Y4PtZn3 (space group P4/mmm, no. 123) by r²SCAN → states at Fermi level with spin-orbit coupling 0.70 per eV per atom, cohesive energy with spin-orbit coupling 3.85 eV/atom
C4H14Al2N2O10P2 (space group P21/c, no. 14) by r²SCAN+rVV10 → electron mass within layers 0.65 m_e, electron density of states mass 0.74 m_e, effective density of conduction states at 300 K 1.6e+19 per cm³, distance to the next conduction band 1.05 eV, hole mass 6.3 m_e, hole mass within layers 9.0 m_e